| Formula | Space group | System | Method | Surface formation energy [J m⁻²] |
|---|---|---|---|---|
| FeNi | R-3m | (11-20) facet, 4.9 Å film | EAM (force field) | 1.89 |
| NiSi4Ti | R-3m | (11-20) facet, 7.3 Å film | DFT-LDA | 1.78 |